formula & symmetry & case & functional & remark & computed band gap [eV] \\
\hline
Ca-Co-In compound CaCoIn & Pnma, #62 & - & r2SCAN+rVV10 & - & 0.0 \\
TaY₂N₃O & Immm, #71 & 5 GPa & DFT-LDA & doubtful: the gap is so narrow that the bands may be crossed or inverted & 0.1 \\
Zn-Ga-In compound Zn₂GaIn & Pmma, #51 & - & HSE06 hybrid DFT & - & 0.0 \\
carbon disulphide (CS₂) & Pa3̄, #205 & -1.6% equibiaxial strain in (001) & DFT-LDA & - & 3.2 \\
Al₄Ga₂As₃Sb₃ & P3m1, #156 & - & r2SCAN+rVV10 & - & 0.2 \\
BaLaTi₂N₅ (barium lanthanum titanium nitride) & P4/mmm, #123 & uniaxial [001] strain of +1.5%, laterally clamped & r2SCAN meta-GGA & - & 0.0 \\
FeRu5Sn6 & C2/m & - & HSE06 hybrid DFT & - & 0.0 \\
LaBiAl2O6 & P4/mmm & - & HSE06 hybrid DFT & - & 4.3 \\
Cr5Te6Se2 & C2/m & - & HSE06 hybrid DFT & - & 0.0 \\
Ca5In4Sn & P4/mmm & - & DFT-LDA & - & 0.0 \\
PF3 & Ama2 & at 8 GPa & r2SCAN meta-GGA & - & 6.1 \\
Ba₂CdS₃ (barium cadmium sulfide) & Pnma, #62 & +1.8% shear, axes [100] and [001] & r2SCAN meta-GGA & - & 2.6 \\